Compound & Case & Functional & Smallest-magnitude principal value of the ¹⁷O hyperfine tensor [MHz] & ¹⁷O HFC principal value A$_{ii}$ (second largest in magnitude) [MHz] & Oxygen-17 hyperfine interaction tensor eigenvalue farthest from zero [MHz] & Core spin-polarisation contribution to A$_{iso}$(¹⁷O) [MHz] \\
\hline
monoclinic hafnium dioxide & Y$_\text{Hf}$–F$_\text{O}$ complex, charge +1, spin 1/2, on the O site with 3 Hf at a mean 2.08 Å, about C1 symmetry, nucleus: O with 2 Hf at 2.13 to 2.15 Å and 1 Y at 2.40 Å, with the most spin & DFT-HSE06 & 64.8 & 65.3 & -271 & 95.3 \\